Computed values

formula  space group  case  method  result
CuSnAsTe  R3m  -  DFT-PBEsol  density of states within about 0.2 eV of the Fermi level 0.209 states/eV per atom; mean Fermi velocity 4.805 10⁵ m/s; shear modulus (Hill average) 19.27 GPa; Young's modulus (Hill average) 52.08 GPa; elastic constant C11 86.23 GPa; elastic constant C12 51.92 GPa
Pt7Ni  Fm-3m  -  PBEsol+SOC  density of states within about 0.2 eV of the Fermi level 1.611 states/eV per atom; largest spin moment on one atom 0.777 μB; largest orbital moment on one atom, in size 0.052 μB
YRu2AlSi  I4mm  -  DFT-r2SCAN  density of states within about 0.2 eV of the Fermi level 0.301 states/eV per atom; Drude plasma energy (mean over directions) 2.166 eV; Drude plasma energy (in the basal plane) 2.482 eV; Drude plasma energy (along c) 1.326 eV; resistivity times mean free path, ρλ (mean over directions) 44.22 10⁻¹⁶ Ω m²; resistivity times mean free path, ρλ (in the basal plane) 34.38 10⁻¹⁶ Ω m²
Fe2CoPt3  P2/m  -  DFT (LDA)  density of states within about 0.2 eV of the Fermi level 0.936 states/eV per atom; spin polarisation near the Fermi level -46.29 %; largest spin moment on one atom 2.784 μB
BaAs2InS4  I222  on the lattice of BaAu2InS4  DFT-HSE06  density of states within about 0.2 eV of the Fermi level 0.213 states/eV per atom
IrCoGeSi  Pmn2_1  -  r²SCAN+rVV10  density of states within about 0.2 eV of the Fermi level 0.472 states/eV per atom
Ta2AlCo5  C222  -  DFT (LDA)  density of states within about 0.2 eV of the Fermi level 1.021 states/eV per atom; spin polarisation near the Fermi level -20.77 %; largest spin moment on one atom 0.795 μB
TiCd2  P4/nmm  on the lattice of TiAg2  DFT-HSE06  density of states within about 0.2 eV of the Fermi level 0.488 states/eV per atom